First-principles data

When substitutional N on the O site in amorphous In-Ga-O (In:Ga = 1:1) (at an O site with original bond lengths of 1.84 and 1.86 Å (Ga–O) and 2.08 Å (In–O)) is calculated with HSE (remark: a learned potential made the glass; not checked against measurements, and a related check on crystals missed; one site in one model), the energy of the oxygen vacancy filling reaction with half a molecule of N2 (defect charge 0 unfilled and -1 filled, Fermi level at the conduction band minimum, negative if favoured) is 0.55 eV and the energy of the oxygen vacancy filling reaction with half a molecule of N2 (defect charge +2 unfilled and -1 filled, Fermi level at the conduction band minimum, negative if favoured) is 1.33 eV.
We ran HSE on substitutional N on the O site in amorphous Ga-Zn-O (Ga:Zn = 2:1) (O site, originally CN = 3 with r(O–Ga) = 1.86, 1.92, 2.02 Å) (remark: a learned potential made the glass; not checked against measurements, and a related check on crystals missed; one site in one model) and found that its energy of the oxygen vacancy filling reaction with half a molecule of N2 (defect charge 0 unfilled and -1 filled, Fermi level at the conduction band minimum, negative if favoured) is -0.92 eV and its energy of the oxygen vacancy filling reaction with half a molecule of N2 (defect charge +2 unfilled and -1 filled, Fermi level at the conduction band minimum, negative if favoured) is -1.31 eV.
When the O-site Cl dopant in low-density a-InGaZnO4 (5.53 g/cc) (O site, original bond lengths Ga–O 1.86 Å, Zn–O 1.94 Å, In–O 2.32 and 2.40 Å) is calculated with DD-PBE0 (remark: a learned potential made the glass; not checked against measurements; one site in one model; a lower form of another sort isn't counted), the energy of the oxygen vacancy filling reaction with half a molecule of Cl2 (defect charge 0 unfilled and +1 filled, Fermi level at the conduction band minimum, negative if favoured) is -1.11 eV and the energy of the oxygen vacancy filling reaction with half a molecule of Cl2 (defect charge +2 unfilled and +1 filled, Fermi level at the conduction band minimum, negative if favoured) is -2.17 eV.
We ran r²SCAN on F on O's site in amorphous In-Ga-Zn oxide (In:Ga:Zn = 2:1:2) (at an O site originally bonded to Ga at 1.80 Å, Zn at 1.96 Å, In at 2.10 Å) (remark: a learned potential made the glass; not checked against measurements; one site in one model) and found that its energy of the oxygen vacancy filling reaction with half a molecule of F2 (defect charge 0 unfilled and +1 filled, Fermi level at the conduction band minimum, negative if favoured) is -4.25 eV and its energy of the oxygen vacancy filling reaction with half a molecule of F2 (defect charge +2 unfilled and +1 filled, Fermi level at the conduction band minimum, negative if favoured) is -4.18 eV.
When a single N-for-O substitution in an amorphous oxide with cation composition In:Ga:Zn = 3:2:1 (O site, original bond lengths 2.01 Å (Zn), 2.04 Å (In), 2.10 Å (In)) is calculated with r²SCAN (remark: a learned potential made the glass; not checked against measurements, and a related check on crystals missed; one site in one model), the energy of the oxygen vacancy filling reaction with half a molecule of N2 (defect charge 0 unfilled and -1 filled, Fermi level at the conduction band minimum, negative if favoured) is 1.09 eV and the energy of the oxygen vacancy filling reaction with half a molecule of N2 (defect charge +2 unfilled and -1 filled, Fermi level at the conduction band minimum, negative if favoured) is 1.51 eV.
When a single Cl-for-O substitution in an amorphous oxide with cation composition In:Ga:Zn = 1:3:6 (O site, pre-defect nearest-neighbor distances 2.12 Å (In), 2.15 Å (Zn), 2.29 Å (In), 2.41 Å (In)) is calculated with HSE06 (relaxed in HSE06) (remark: a learned potential made the glass; not checked against measurements; one site in one model; includes a lasting rearrangement of the glass), the energy of the oxygen vacancy filling reaction with half a molecule of Cl2 (defect charge 0 unfilled and +1 filled, Fermi level at the conduction band minimum, negative if favoured) is -2.36 eV and the energy of the oxygen vacancy filling reaction with half a molecule of Cl2 (defect charge +2 unfilled and +1 filled, Fermi level at the conduction band minimum, negative if favoured) is -2.45 eV.
We ran HISS on N occupying the oxygen site in a-Ga2O3 (O site, originally CN = 3 with r(O–Ga) = 1.86, 1.86, 1.91 Å) (remark: a learned potential made the glass; not checked against measurements, and a related check on crystals missed; one site in one model) and found that its energy of the oxygen vacancy filling reaction with half a molecule of N2 (defect charge 0 unfilled and -1 filled, Fermi level at the conduction band minimum, negative if favoured) is -1.62 eV and its energy of the oxygen vacancy filling reaction with half a molecule of N2 (defect charge +2 unfilled and -1 filled, Fermi level at the conduction band minimum, negative if favoured) is -5.25 eV.
We ran HISS on N on O's site in amorphous In-Zn oxide (In:Zn = 1:2) (at an O site originally bonded to Zn at 2.02 Å, Zn at 2.04 Å, In at 2.09 Å, In at 2.16 Å) (remark: a learned potential made the glass; not checked against measurements, and a related check on crystals missed; one site in one model) and found that its energy of the oxygen vacancy filling reaction with half a molecule of N2 (defect charge 0 unfilled and -1 filled, Fermi level at the conduction band minimum, negative if favoured) is 0.62 eV and its energy of the oxygen vacancy filling reaction with half a molecule of N2 (defect charge +2 unfilled and -1 filled, Fermi level at the conduction band minimum, negative if favoured) is 0.58 eV.
We ran r²SCAN on Cl on O's site in amorphous Ga-Zn oxide (Ga:Zn = 1:2) (at an O site originally bonded to Ga at 1.85 Å, Zn at 1.97 Å, Zn at 2.02 Å, Zn at 2.12 Å) (remark: a learned potential made the glass; not checked against measurements; one site in one model) and found that its energy of the oxygen vacancy filling reaction with half a molecule of Cl2 (defect charge 0 unfilled and +1 filled, Fermi level at the conduction band minimum, negative if favoured) is -2.25 eV and its energy of the oxygen vacancy filling reaction with half a molecule of Cl2 (defect charge +2 unfilled and +1 filled, Fermi level at the conduction band minimum, negative if favoured) is -2.25 eV.
When substitutional F on the O site in amorphous In-Ga-O (In:Ga = 3:1) (at an O position whose bonds measured 1.89 and 1.98 Å to Ga and 2.15 and 2.45 Å to In before the defect was created) is calculated with HSE06 (relaxed in HSE06) (remark: a learned potential made the glass; not checked against measurements; one site in one model), the energy of the oxygen vacancy filling reaction with half a molecule of F2 (defect charge 0 unfilled and +1 filled, Fermi level at the conduction band minimum, negative if favoured) is -4.96 eV and the energy of the oxygen vacancy filling reaction with half a molecule of F2 (defect charge +2 unfilled and +1 filled, Fermi level at the conduction band minimum, negative if favoured) is -3.37 eV.
When substitutional F on the O site in amorphous In-Zn-O (In:Zn = 1:1) (oxygen site, original nearest neighbors: Zn 1.97 Å, In 2.17 Å, In 2.17 Å, In 2.22 Å) is calculated with HSE06 (relaxed in HSE06) (remark: a learned potential made the glass; not checked against measurements; one site in one model), the energy of the oxygen vacancy filling reaction with half a molecule of F2 (defect charge +2 unfilled and +1 filled, Fermi level at the conduction band minimum, negative if favoured) is -4.39 eV.
When a single Cl-for-O substitution in an amorphous oxide with cation composition In:Ga:Zn = 4:1:1 (oxygen site, original nearest neighbors: Zn 2.02 Å, In 2.16 Å, In 2.16 Å, In 2.39 Å) is calculated with r²SCAN (remark: a learned potential made the glass; not checked against measurements; one site in one model), the energy of the oxygen vacancy filling reaction with half a molecule of Cl2 (defect charge 0 unfilled and +1 filled, Fermi level at the conduction band minimum, negative if favoured) is -2.81 eV and the energy of the oxygen vacancy filling reaction with half a molecule of Cl2 (defect charge +2 unfilled and +1 filled, Fermi level at the conduction band minimum, negative if favoured) is -2.12 eV.
We ran HISS on substitutional N on the O site in amorphous In-Ga-O (In:Ga = 2:1) (O site, first-shell In at 2.14, 2.16, 2.20 and 2.38 Å in the undefected cell) (remark: a learned potential made the glass; not checked against measurements, and a related check on crystals missed; one site in one model) and found that its energy of the oxygen vacancy filling reaction with half a molecule of N2 (defect charge 0 unfilled and -1 filled, Fermi level at the conduction band minimum, negative if favoured) is -0.04 eV and its energy of the oxygen vacancy filling reaction with half a molecule of N2 (defect charge +2 unfilled and -1 filled, Fermi level at the conduction band minimum, negative if favoured) is -0.95 eV.
We ran DD-PBE0 on N on O's site in amorphous In-Ga-Zn oxide (In:Ga:Zn = 2:1:1) (at an O site originally bonded to Ga at 1.83 Å, Ga at 1.84 Å, Zn at 2.03 Å) (remark: a learned potential made the glass; not checked against measurements, and a related check on crystals missed; one site in one model) and found that its energy of the oxygen vacancy filling reaction with half a molecule of N2 (defect charge 0 unfilled and -1 filled, Fermi level at the conduction band minimum, negative if favoured) is -0.12 eV and its energy of the oxygen vacancy filling reaction with half a molecule of N2 (defect charge +2 unfilled and -1 filled, Fermi level at the conduction band minimum, negative if favoured) is -0.07 eV.
We ran HISS on substitutional F on the O site in amorphous In-Ga-O (In:Ga = 1:2) (O site, original bond lengths 1.84 Å (Ga), 2.11 Å (In), 2.19 Å (In)) (remark: a learned potential made the glass; not checked against measurements; one site in one model) and found that its energy of the oxygen vacancy filling reaction with half a molecule of F2 (defect charge 0 unfilled and +1 filled, Fermi level at the conduction band minimum, negative if favoured) is -3.97 eV and its energy of the oxygen vacancy filling reaction with half a molecule of F2 (defect charge +2 unfilled and +1 filled, Fermi level at the conduction band minimum, negative if favoured) is -6.06 eV.
We ran HSE06 (relaxed in HSE06) on a single F-for-O substitution in an amorphous oxide with cation composition In:Ga:Zn = 5:1:3 (oxygen site, original nearest neighbors: Zn 2.06 Å, In 2.09 Å, In 2.12 Å, In 2.46 Å) (remark: a learned potential made the glass; not checked against measurements; one site in one model) and found that its energy of the oxygen vacancy filling reaction with half a molecule of F2 (defect charge 0 unfilled and +1 filled, Fermi level at the conduction band minimum, negative if favoured) is -4.48 eV.
We ran HSE on N on O's site in amorphous In2O3 (at an O site originally bonded to In at 2.12 Å, In at 2.13 Å, In at 2.26 Å, In at 2.36 Å) (remark: a learned potential made the glass; not checked against measurements, and a related check on crystals missed; one site in one model) and found that its energy of the oxygen vacancy filling reaction with half a molecule of N2 (defect charge 0 unfilled and -1 filled, Fermi level at the conduction band minimum, negative if favoured) is 0.94 eV and its energy of the oxygen vacancy filling reaction with half a molecule of N2 (defect charge +2 unfilled and -1 filled, Fermi level at the conduction band minimum, negative if favoured) is 1.40 eV.
When F on O's site in amorphous In-Ga-Zn oxide (In:Ga:Zn = 1:1:4) (at an O site originally bonded to Ga at 1.84 Å, Zn at 1.99 Å, In at 2.18 Å, Zn at 2.25 Å) is calculated with HSE06 (relaxed in HSE06) (remark: a learned potential made the glass; not checked against measurements; one site in one model), the energy of the oxygen vacancy filling reaction with half a molecule of F2 (defect charge 0 unfilled and +1 filled, Fermi level at the conduction band minimum, negative if favoured) is -4.32 eV and the energy of the oxygen vacancy filling reaction with half a molecule of F2 (defect charge +2 unfilled and +1 filled, Fermi level at the conduction band minimum, negative if favoured) is -4.76 eV.
When a single F-for-O substitution in an amorphous oxide with cation composition In:Ga:Zn = 1:3:2 (on the oxygen site formerly bound to gallium at 1.84 and 2.01 Å and to zinc at 1.98 and 2.16 Å) is calculated with r²SCAN (remark: a learned potential made the glass; not checked against measurements; one site in one model), the energy of the oxygen vacancy filling reaction with half a molecule of F2 (defect charge 0 unfilled and +1 filled, Fermi level at the conduction band minimum, negative if favoured) is -4.23 eV and the energy of the oxygen vacancy filling reaction with half a molecule of F2 (defect charge +2 unfilled and +1 filled, Fermi level at the conduction band minimum, negative if favoured) is -3.96 eV.
When substitutional N on the O site in amorphous In-Zn-O (In:Zn = 1:3) (O site, d(O–Zn) = 1.95, 1.98, 2.01 Å and d(O–In) = 2.22 Å in the defect-free cell) is calculated with HSE (remark: a learned potential made the glass; not checked against measurements, and a related check on crystals missed; one site in one model), the energy of the oxygen vacancy filling reaction with half a molecule of N2 (defect charge 0 unfilled and -1 filled, Fermi level at the conduction band minimum, negative if favoured) is -0.35 eV and the energy of the oxygen vacancy filling reaction with half a molecule of N2 (defect charge +2 unfilled and -1 filled, Fermi level at the conduction band minimum, negative if favoured) is -1.30 eV.
When N on O's site in amorphous In-Ga-Zn oxide (In:Ga:Zn = 1:1:2) (at an O site originally bonded to Ga at 1.83 Å, Zn at 1.95 Å, Zn at 1.97 Å, Zn at 2.05 Å) is calculated with HSE06 (relaxed in HSE06) (remark: a learned potential made the glass; not checked against measurements, and a related check on crystals missed; one site in one model), the energy of the oxygen vacancy filling reaction with half a molecule of N2 (defect charge 0 unfilled and -1 filled, Fermi level at the conduction band minimum, negative if favoured) is -0.03 eV and the energy of the oxygen vacancy filling reaction with half a molecule of N2 (defect charge +2 unfilled and -1 filled, Fermi level at the conduction band minimum, negative if favoured) is -0.89 eV.
When a single F-for-O substitution in an amorphous oxide with cation composition In:Ga:Zn = 4:2:3 (at an O position whose bonds measured 1.89 and 1.92 Å to Ga and 2.29 and 2.30 Å to In before the defect was created) is calculated with HSE06 (relaxed in HSE06) (remark: a learned potential made the glass; not checked against measurements; one site in one model), the energy of the oxygen vacancy filling reaction with half a molecule of F2 (defect charge 0 unfilled and +1 filled, Fermi level at the conduction band minimum, negative if favoured) is -4.78 eV and the energy of the oxygen vacancy filling reaction with half a molecule of F2 (defect charge +2 unfilled and +1 filled, Fermi level at the conduction band minimum, negative if favoured) is -3.92 eV.
When a single F-for-O substitution in an amorphous oxide with cation composition In:Ga:Zn = 3:1:2 (O site, first-shell In at 2.08, 2.16, 2.20 and 2.28 Å in the undefected cell) is calculated with HSE06 (relaxed in HSE06) (remark: a learned potential made the glass; not checked against measurements; one site in one model), the energy of the oxygen vacancy filling reaction with half a molecule of F2 (defect charge 0 unfilled and +1 filled, Fermi level at the conduction band minimum, negative if favoured) is -3.94 eV and the energy of the oxygen vacancy filling reaction with half a molecule of F2 (defect charge +2 unfilled and +1 filled, Fermi level at the conduction band minimum, negative if favoured) is -4.65 eV.
We ran DD-PBE0 on Cl on O's site in amorphous In-Ga-Zn oxide (In:Ga:Zn = 2:3:1) (at an O site originally bonded to Ga at 1.94 Å, Ga at 2.06 Å, In at 2.23 Å, In at 2.37 Å) (remark: a learned potential made the glass; not checked against measurements; one site in one model) and found that its energy of the oxygen vacancy filling reaction with half a molecule of Cl2 (defect charge 0 unfilled and +1 filled, Fermi level at the conduction band minimum, negative if favoured) is -1.46 eV and its energy of the oxygen vacancy filling reaction with half a molecule of Cl2 (defect charge +2 unfilled and +1 filled, Fermi level at the conduction band minimum, negative if favoured) is -2.23 eV.
When substitutional F on the O site in amorphous In-Ga-O (In:Ga = 1:5) (at an O site with original bond lengths of 1.87 and 1.89 Å (Ga–O) and 2.13 Å (In–O)) is calculated with HSE06 (relaxed in HSE06) (remark: a learned potential made the glass; not checked against measurements; one site in one model), the energy of the oxygen vacancy filling reaction with half a molecule of F2 (defect charge 0 unfilled and +1 filled, Fermi level at the conduction band minimum, negative if favoured) is -4.31 eV.
We ran HISS on Cl on O's site in amorphous In-Zn oxide (In:Zn = 1:5) (at an O site originally bonded to Zn at 2.00 Å, Zn at 2.11 Å, In at 2.15 Å, In at 2.21 Å) (remark: a learned potential made the glass; not checked against measurements; one site in one model) and found that its energy of the oxygen vacancy filling reaction with half a molecule of Cl2 (defect charge 0 unfilled and +1 filled, Fermi level at the conduction band minimum, negative if favoured) is -1.81 eV and its energy of the oxygen vacancy filling reaction with half a molecule of Cl2 (defect charge +2 unfilled and +1 filled, Fermi level at the conduction band minimum, negative if favoured) is -2.16 eV.
We ran HSE06 (relaxed in HSE06) on substitutional Cl on the O site in amorphous In-Zn-O (In:Zn = 5:1) (at an O site originally bonded to Zn at 2.04 Å, In at 2.27 Å, In at 2.32 Å, In at 2.43 Å, In at 2.53 Å) (remark: a learned potential made the glass; not checked against measurements; one site in one model) and found that its energy of the oxygen vacancy filling reaction with half a molecule of Cl2 (defect charge +2 unfilled and +1 filled, Fermi level at the conduction band minimum, negative if favoured) is -1.41 eV.
When substitutional N on the O site in amorphous Ga-Zn-O (Ga:Zn = 1:1) (O site, originally CN = 3 with r(O–Ga) = 1.88, 1.88, 1.97 Å) is calculated with r²SCAN (remark: a learned potential made the glass; not checked against measurements, and a related check on crystals missed; one site in one model), the energy of the oxygen vacancy filling reaction with half a molecule of N2 (defect charge 0 unfilled and -1 filled, Fermi level at the conduction band minimum, negative if favoured) is -1.17 eV and the energy of the oxygen vacancy filling reaction with half a molecule of N2 (defect charge +2 unfilled and -1 filled, Fermi level at the conduction band minimum, negative if favoured) is -1.73 eV.
We ran r²SCAN on substitutional F on the O site in amorphous In-Zn-O (In:Zn = 2:1) (O site, originally CN = 3 with r(O–In) = 2.05, 2.11, 2.13 Å) (remark: a learned potential made the glass; not checked against measurements; one site in one model) and found that its energy of the oxygen vacancy filling reaction with half a molecule of F2 (defect charge 0 unfilled and +1 filled, Fermi level at the conduction band minimum, negative if favoured) is -4.75 eV and its energy of the oxygen vacancy filling reaction with half a molecule of F2 (defect charge +2 unfilled and +1 filled, Fermi level at the conduction band minimum, negative if favoured) is -4.32 eV.
When a single F-for-O substitution in an amorphous oxide with cation composition In:Ga:Zn = 10:1:1 (oxygen site, original nearest neighbors: Ga 1.86 Å, In 2.18 Å, In 2.24 Å, In 2.28 Å) is calculated with HISS (remark: a learned potential made the glass; not checked against measurements; one site in one model; includes a lasting rearrangement of the glass), the energy of the oxygen vacancy filling reaction with half a molecule of F2 (defect charge 0 unfilled and +1 filled, Fermi level at the conduction band minimum, negative if favoured) is -4.97 eV and the energy of the oxygen vacancy filling reaction with half a molecule of F2 (defect charge +2 unfilled and +1 filled, Fermi level at the conduction band minimum, negative if favoured) is -5.17 eV.
We ran r²SCAN on a single Cl-for-O substitution in an amorphous oxide with cation composition In:Ga:Zn = 5:1:6 (O site, original bond lengths 1.84 Å (Ga), 2.06 Å (In), 2.16 Å (In)) (remark: a learned potential made the glass; not checked against measurements; one site in one model) and found that its energy of the oxygen vacancy filling reaction with half a molecule of Cl2 (defect charge 0 unfilled and +1 filled, Fermi level at the conduction band minimum, negative if favoured) is -1.25 eV and its energy of the oxygen vacancy filling reaction with half a molecule of Cl2 (defect charge +2 unfilled and +1 filled, Fermi level at the conduction band minimum, negative if favoured) is -1.47 eV.